{"compound": "Hf2ZrTiO8", "space_group": "Pmm2", "method": "SCAN", "calculated band-gap energy [eV]": 2.73}
{"compound": "PtTe2", "space_group": "P-3m1", "system": "-2% biaxial strain in the (10-10) plane", "method": "r²SCAN+rVV10", "average DOS within approximately ±0.2 eV of the Fermi level [states/eV per atom]": 0.398}
{"compound": "Fe2CoNiB2", "space_group": "Fmm2", "method": "PBE", "unit-cell edge length a [Å]": 4.210, "unit-cell edge length b [Å]": 7.038, "cell parameter along the c axis [Å]": 7.244, "crystallographic density Dx [g/cc]": 7.765, "mean nearest-neighbour (NN) spacing [Å]": 2.139}
{"compound": "BaSrTiSnO6", "space_group": "P4mm", "method": "HSE06", "calculated band-gap energy [eV]": 3.32}